Computed values

| Compound | System | Theory | Remark | Result |
|---|---|---|---|---|
| a Ge vacancy near the interface of HfO2/SiO2 on Si0.75Ge0.25(001) strained to Si | 1.7 Å into the Si0.75Ge0.25 from interface 4, the lower (001) face of Si0.75Ge0.25 against SiO2, at a site bonded to 4 Si | HSE | one site in one model; one charge is only metastable; the defect moves or rebonds away from this site; includes a wider rearrangement of the stack; this method missed its lab check; includes rebonding | vertical level above valence band of Si0.75Ge0.25 (charge -2 to -1) 0.52 eV; relaxation energy after the vertical transition (charge -2 to -1) 0.68 eV; mass-weighted displacement ΔQ between the charge states (-1/-2) 10.9 amu^½ Å |
| Ge vacancy near the SiO$_2$/Si$_{0.75}$Ge$_{0.25}$(001) interface (Si$_{0.75}$Ge$_{0.25}$ strained to Si) | z = 6.1 Å into Si$_{0.75}$Ge$_{0.25}$, with z = 0 at interface 2, site surrounded by 1 Ge and 3 Si nearest neighbours | HSE | one site in one model; a nearby site is lower; a lower state of another sort isn't counted; not converged with the cell's size; this method missed its lab check | vertical level above valence band of Si0.75Ge0.25 (charge 0 to -1) 0.63 eV; relaxation energy after the vertical transition (charge 0 to -1) 0.18 eV; vertical level above valence band of Si0.75Ge0.25 (charge -1 to 0) 0.26 eV; relaxation energy after the vertical transition (charge -1 to 0) 0.20 eV; mass-weighted displacement ΔQ between the charge states (0/-1) 2.8 amu^½ Å |